First-principles data

| crystal | symmetry | case | functional | result | experimental value |
|---|---|---|---|---|---|
| Cd3SeTe2(010) slab | Imm2 | slab thickness = 20.2 Å | DFT (LDA) | ionization potential (IP) 5.4 eV | - |
| rutile SnO2(001) slab | P42/mnm | slab thickness = 8.0 Å | HSE06@PBE | electron affinity 5.7 eV | SnO2 (P42/mnm): electron affinity 4.8 eV |
| CoNi2Si6 | Immm | - | DFT (LDA) | atomic volume 13 Å³/atom | - |
| ordered NbAs0.5P0.5(010) slab | Imm2 | slab thickness = 3.4 Å | RPBE | ionization potential (IP) 4.7 eV | - |